DFT results

formula	symmetry	case	functional	bulk modulus K [GPa]
NbIrCuAl5	P3m1, trigonal	-	PET-OMat-S (machine-learned potential)	125
TiPtAl2	P21/m	-	PET-OMat-S (machine-learned potential)	138
Sn2TeO5	P-421c, tetragonal	-	DFT-PBEsol	21
ScAs	P63/mmc	on the lattice of ScSb	PET-OMat-S (machine-learned potential)	27